DFT results

DFT-r2SCAN run on diamond-cubic germanium (No. 227), C(Ge)–Vac(Ge) pair, at the measured lattice, charge -2, C3v symmetry, atom: the defect's C, with 3 Ge as neighbours finished: largest eigenvalue of the on-site force-constant matrix (all other atoms held fixed) = 16.7 eV/Å², second-largest eigenvalue of the single-atom Hessian (all other atoms frozen) = 16.7 eV/Å², on-site force constant along the softest direction (all other atoms fixed) = 3.20 eV/Å²